Calculations on the P-vacancy pair (PC–VSi) in 4H-carborundum (4H, -3 charge state, an Si site coordinated by 4 C (1.88–1.89 Å) and an C site coordinated by 4 Si (1.89 Å)) with DFT-r2SCAN (remark: such values missed their lab check) yield an average change in carbon 1s binding energy from its perfect-crystal value for 3 atoms 2.4 Å from the defect center (initial-state approximation) of -2.71 eV.